DFT results

rev-vdW-DF2 predicts that an ordered monolayer of the phosphonic acid C6H7O3P (R-PO(OH)2 → RPO3H* + ½ H2, R = phenyl) on clean molybdenum (110) surface (grafting density 4.77 molecules/nm², 2 per simulation cell) (remark: this kind of calculation missed its lab check) has a z$_{max}$(molecules) − z$_{max}$(uncoated surface), excluding H atoms of 7.3 angstrom. r2SCAN+rVV10 gives the band of the O-H stretch of weakly hydrogen-bonded OH bonded to Si (one mode per cell) at the reacting site after the step O-MoCl4* + H2O → O-MoCl3(OH)* + HCl (earlier: MoCl5 binds at O-H and loses Cl as HCl) on α-cristobalite SiO2(101) with 4.9 single silanols per nm² (1.6 nm² cell) (remark: not checked against measurements; the product may have lower forms) an out-of-plane IR intensity per cell of 84 km/mol. r2SCAN with semicore states predicts that an In atom (bonded to 5 O at 2.06 to 2.34 Å) in amorphous In-Ga-Zn oxide (In:Ga:Zn = 3:2:1) (defect-free, quenched sample 2) (remark: such values missed their lab check, which had only other elements; a learned potential made the glass) has a QCC C_Q for In-115 of -228 MHz. r2SCAN gives Ag on Ga's site in beta-Ga2O3 (C2/m) (on the Ga site with 6 O neighbours at a mean 2.00 Å, net spin 1 μB at charge +1 and 2 μB at charge 0) (remark: such values missed their lab check) a luminescence band width at 0 K for capture of an electron by the defect with charge +1 of 0.53 eV. DLPNO-CCSD(T)/CBS//B3LYP-D4 plus ωB97M-V/SMD solvation predicts that the aqueous-phase attack of the NH$_{2}$O⁻ ion that cleaves the Si–N bond of Si(NH$_{2}$)$_{3}$-NH$_{2}$ (a cluster representing silicon nitride) (associative pathway, 3 additional explicit waters, etchant concentration 1 mol/L) (remark: this method missed its lab check; the change with temperature is unreliable; ωB97M-V's Si-N barriers are far below those from measured etch rates) has a log10 of the pseudo-first-order Eyring rate constant per bond in s⁻¹ at 80 °C and 1 mol/L etchant of 3.2. transition-state theory on rev-vdW-DF2//r2SCAN+rVV10 predicts that Hf(NO3)4 adsorbed on a full inhibitor layer of acetic acid (bound by AcOH → C2H3O2* + ½ H2; 7.6 per nm²) on pristine Ru(0001) (lateral cell area 1.57 nm², under 10 Pa of gas) (remark: not checked against measurements; the adsorbed precursor is ionized, so this holds only at about one per cell; with estimated vibrations) has a lg θ$_{eq}$ for molecular adsorption at 250 °C, with no reactions considered of -6.6. HSE06 + Boltzmann transport with a constant mean free path predicts that CaGaN (P4/nmm, #129) (r2SCAN-relaxed structure) (remark: not checked against measurements) has a three-axis average of the transverse orbital MR at a field-mean free path product of 100 T nm of 0.45 %, a three-axis average of the transverse orbital MR at a field-mean free path product of 1000 T nm of 24 %, an orbital magnetoresistance with field parallel to current (average of three axes, B times mean free path = 100 T nm) of 0.12 % and an orbital magnetoresistance with field parallel to current (average of three axes, B times mean free path = 1000 T nm) of 3.1 %. r2SCAN+rVV10 gives MoF$_{6}$/Ge(100)-p(2×2), clean surface with buckled dimers (non-dissociative adsorption, θ = 0.78 nm⁻²) (remark: partly dissociated, with a bond stretched by over 18%; the gap nearly closes, so it's sensitive to the cell and method) a shortest bond from adsorbate F to surface Ge of 1.86 angstrom and a maximum adsorption-induced Mo–F bond length change of 0.365 angstrom. ωB97X-D3(BJ) predicts that gaseous MgH2 (name: magnesium dihydride) has a Hirshfeld charge of the magnesium atom of 0.51 e and a Hirshfeld partial charge on each hydrogen atom of -0.26 e. LAK on r2SCAN geometries predicts that an O atom (bonded to 2 Ga and 1 Zn; 3.45 Å from the defect) at an O vacancy (charge 0; the missing O was bonded to 1 Ga and 2 Zn; nearest metals Ga at 1.5 Å, Zn at 1.6 Å, Zn at 2.0 Å, Ga at 3.1 Å and Zn at 3.6 Å) in amorphous gallium zinc oxide with an atomic Ga:Zn ratio of 1:2 (remark: such values missed their lab check; a learned potential made the glass; the sign means little, as η is near 1) has a ¹⁷O quadrupolar coupling constant C_Q of 4.15 MHz. RPBE ΔSCF on r2SCAN+rVV10 geometries predicts that a Mo atom (in MoO2; bonded to 2 O, and to N of the surface) of the adsorbed product of the step MoO2Cl* → MoO2* + Cl* (earlier: MoO2Cl2 dissociates at its bond to Cl) on bare TiN (100) substrate (0.86 nm⁻² coverage) (remark: not checked against measurements; the product may have lower forms; less sure for a transition metal in a compound) has a Mo 3d5/2 CLS (reference: Mo bonded to 2 O and 2 Cl in MoO$_{2}$Cl$_{2}$ gas, adsorbate-free surface WF added) of -7.99 eV. r2SCAN+rVV10 gives the reaction [C7H5O2]* + MoCl5 → Cl* + [C7H5O2]MoCl4 at a full inhibitor layer of benzoic acid (bound by PhCOOH + NH2* → C7H5O2* + NH3; 4.3 per nm²) on amorphous Si3N4 with 4.3 NH2 and 4.3 NH per nm² (1.16 nm² cell) (remark: not checked against measurements; from a constrained structure, not a true saddle; its edge-sharing tetrahedra may be unusually reactive; one patch of a glass that a learned potential made; the slab has a lower form) a TS energy relative to separated reactants of 3.56 eV and a surface reaction barrier starting from the adsorbed state of 4.22 eV.